[r2SCAN meta-GGA] Ru5Ga4Ge [P4/mmm]: colour CIELAB (L*) = 66, colour CIELAB (a*) = -5, colour CIELAB (b*) = -12, colour CIELAB (C*) = 13
[r2SCAN meta-GGA] La5Rh2Pt2 [Cmce]: colour CIELAB (L*) = 77, colour CIELAB (a*) = 2, colour CIELAB (b*) = 1, colour CIELAB (C*) = 3
[r2SCAN meta-GGA] La3NiGa [C2/m]: colour CIELAB (L*) = 81, colour CIELAB (a*) = 0.00, colour CIELAB (b*) = 0.00, colour CIELAB (C*) = 0.00
[r2SCAN meta-GGA] MgNi5As3 [Cmcm]: colour CIELAB (L*) = 78, colour CIELAB (a*) = 2, colour CIELAB (b*) = 9, colour CIELAB (C*) = 9